{"formula": "N on O's site in amorphous InGaZnO4 (cooled at 3 K/ps)", "case": "at an O site originally bonded to Ga at 1.82 Å, Zn at 1.91 Å, In at 2.07 Å", "xc": "HISS", "remark": "a learned potential made the glass; not checked against measurements, and a related check on crystals missed; one site in one model", "transition level below conduction band (+1/-1) [eV]": 1.10, "transition level above valence band (+1/-1) [eV]": 2.40}
{"formula": "substitutional N on the O site in amorphous In-Zn-O (In:Zn = 1:3)", "case": "site: O, original coordination: 4 Zn (1.92, 1.96, 1.99, 2.02 Å)", "xc": "HSE06 hybrid DFT", "remark": "a learned potential made the glass; not checked against measurements, and a related check on crystals missed; the RPA puts such levels lower in energy; one site in one model", "transition level below conduction band (+1/-1) [eV]": 0.19}
{"formula": "interstitial H in amorphous In-Ga-Zn oxide (In:Ga:Zn = 2:3:1)", "case": "174-atom sample no. 4", "xc": "HSE06 hybrid DFT", "remark": "a learned potential made the glass; not checked against measurements; the RPA puts such levels lower in energy", "transition level below conduction band (+1/-1, between each charge's most stable site, counting only the hydride at -1) [eV]": -0.89, "transition level below conduction band (+1/-1, between each charge's most stable site) [eV]": -0.56}
{"formula": "interstitial hydrogen in amorphous In2O3", "case": "model 2 (180 atoms/cell)", "xc": "r2SCAN meta-GGA", "remark": "a learned potential made the glass; not checked against measurements; the RPA puts such levels lower in energy; the trap may ionise in a larger cell", "transition level below conduction band (+1/-1, between each charge's most stable site) [eV]": -1.28}
{"formula": "H_i in a-In-Zn-O (In:Zn = 1:2)", "case": "mean across samples", "xc": "HSE06 hybrid DFT", "remark": "a learned potential made the glass; not checked against measurements; the RPA puts such levels lower in energy", "transition level below conduction band (+1/-1, between each charge's most stable site, counting only the hydride at -1) [eV]": -1.09}
{"formula": "H_i in a-In-Zn-O (In:Zn = 1:1)", "case": "model 4 (162 atoms/cell)", "xc": "HISS", "remark": "a learned potential made the glass; not checked against measurements; corrected for the glass's own relaxation", "transition level below conduction band (+1/-1, between each charge's most stable site, counting only the hydride at -1) [eV]": -0.76, "transition level below conduction band (+1/-1, between each charge's most stable site) [eV]": -0.35}
{"formula": "one N atom replacing one O atom in amorphous In-Ga-Zn oxide (In:Ga:Zn atomic ratio 2:2:1)", "case": "O site originally coordinated by two Ga at 1.86 and 1.92 Å and one In at 2.17 Å", "xc": "HISS", "remark": "a learned potential made the glass; not checked against measurements, and a related check on crystals missed; a single hole may be bound too weakly; one site in one model", "transition level below conduction band (+1/0) [eV]": 1.79, "transition level below conduction band (0/-1) [eV]": 1.29, "transition level above valence band (+1/0) [eV]": 1.64, "transition level above valence band (0/-1) [eV]": 2.15}
{"formula": "F on O's site in amorphous In-Zn oxide (In:Zn = 1:5)", "case": "at an O site originally bonded to Zn at 2.02 Å, Zn at 2.04 Å, Zn at 2.05 Å, In at 2.30 Å", "xc": "HSE06 (relaxed in HSE06)", "remark": "a learned potential made the glass; not checked against measurements; one site in one model; the ion has left its site, so it's more like an interstitial near a neutral vacancy", "transition level below conduction band (+1/-1) [eV]": -0.69}